Simulation summary

Ca2Ir4InGe3 (P-4m2), -1.2% uniaxial strain along [001] / MACE-MPA-0 (machine-learned potential) / V/N: 19.0 Å3/atom
GaCsCl₃ (Pm3̄m, No. 221), started as P1 / PBEsol / formation energy per atom: -1.47 eV/atom
Zn₂Au₂LaCd (P3̄m1, No. 164), +0.75% uniaxial strain along [11-20] / HSE06 / V/N: 21.1 Å3/atom
CaB₂Se₄ (Cccm, No. 66) / r2SCAN / theoretical density: 4.236 g/cm³ / average nearest-neighbor distance: 2.214 Å / cell parameter a: 5.517 Å / b: 10.34 Å / lattice parameter c: 10.38 Å / average Se-site bond length (2 nearest neighbors): 2.073 Å
AgCrZr₂ (P4/mmm, No. 123) / N12 (remark: without LO-TO splitting) / highest optical phonon frequency at Γ: 227 cm⁻¹
Al₃CrZr₃Si₂ (P6̄2m, No. 189) / PBEsol (remark: without LO-TO splitting) / highest optical phonon frequency at Γ: 382 cm⁻¹
B2PAs (R3m), -2.4% biaxial strain in the (10-10) plane / PBEsol / effective mass of electrons: 0.31 m₀
Nb5W4Co (P4/mmm), -3% biaxial strain in the (100) plane / r2SCAN (remark: not the ground state; doubtful) / V/N: 15.8 Å3/atom